{"compound": "wurtzite aluminum nitride", "system": "vacancy–zinc complex (Vac_Al–Zn_Al), charge -1, spin 3/2, about Cs symmetry, nucleus: Zn with 4 N at 1.97 to 2.03 Å, part of the defect, 1.97 Å from the atom with the most spin", "method": "HSE06", "remark": "the isotropic part lacks core polarization", "⁶⁷Zn A-tensor principal value closest to zero [MHz]": -4.32, "zinc-67 hyperfine interaction along the principal axis of intermediate coupling strength [MHz]": -6.76, "⁶⁷Zn HFC tensor eigenvalue of greatest magnitude [MHz]": -7.30}
{"compound": "bixbyite indium oxide", "space_group": "Ia-3, #206", "system": "zinc–nitrogen complex (Zn_In–N_O), charge +2, spin 1, on the In site with 6 O at a mean 2.19 Å, about C1 symmetry, nucleus: Zn with 4 O at 1.98 to 2.10 Å and 1 N at 2.21 Å, part of the defect, 2.21 Å from the atom with the most spin", "method": "HSE06", "remark": "the isotropic part lacks core polarization", "⁶⁷Zn A-tensor principal value closest to zero [MHz]": 2.40, "zinc-67 hyperfine interaction along the principal axis of intermediate coupling strength [MHz]": -2.68, "⁶⁷Zn HFC tensor eigenvalue of greatest magnitude [MHz]": -3.77}
{"compound": "B4 zinc oxide", "system": "vacancy–lithium complex (Vac_O–Li_Zn), charge 0, spin 1/2, about Cs symmetry, nucleus: Zn with 3 O at 1.94 to 1.95 Å, with the most spin, mean of 2 alike", "method": "HSE06", "remark": "this charge is never the stable one; the isotropic part lacks core polarization", "⁶⁷Zn A-tensor principal value closest to zero [MHz]": 113, "zinc-67 hyperfine interaction along the principal axis of intermediate coupling strength [MHz]": 114, "⁶⁷Zn HFC tensor eigenvalue of greatest magnitude [MHz]": 134}
{"compound": "β-gallium oxide", "space_group": "C2/m, #12", "system": "zinc–germanium complex (Zn_Ga–Ge_Ga), charge +1, spin 1/2, on the Ga site with 4 O at a mean 1.84 Å and the Ga site with 4 O at a mean 1.84 Å, about C1 symmetry, nucleus: Zn with 4 O at 1.87 to 2.01 Å, part of the defect, 2.01 Å from the atom with the most spin", "method": "HSE06", "remark": "the isotropic part lacks core polarization", "⁶⁷Zn A-tensor principal value closest to zero [MHz]": -10.8, "zinc-67 hyperfine interaction along the principal axis of intermediate coupling strength [MHz]": -11.4, "⁶⁷Zn HFC tensor eigenvalue of greatest magnitude [MHz]": -15.0}